[DFT-HSE06] monoclinic Ga2O3, Ga-site Os, charge +2, spin 3/2, on the Ga site with 6 O at a mean 2.00 Å, about Cs symmetry, nucleus: Ga with 4 O at 1.81 to 1.90 Å, 3.41 Å from the atom with the most spin, mean of 2 alike (remark: the isotropic part lacks core polarization): isotropic ⁶⁹Ga hyperfine coupling a = 12.0 MHz, axial ⁶⁹Ga hyperfine coupling b (A∥ = a + 2b) = 1.55 MHz
[DFT-HSE06] wurtzite GaN, Li-vacancy pair (Li_Ga–Vac_N), charge 0, spin 1/2, about Cs symmetry, nucleus: Ga with 4 N at 1.93 to 1.98 Å, 3.09 Å from the atom with the most spin, mean of 2 alike (remark: this charge is never the stable one; rough, as it's sensitive to the k-mesh; the isotropic part lacks core polarization): isotropic ⁶⁹Ga hyperfine coupling a = 28.2 MHz, axial ⁶⁹Ga hyperfine coupling b (A∥ = a + 2b) = 2.17 MHz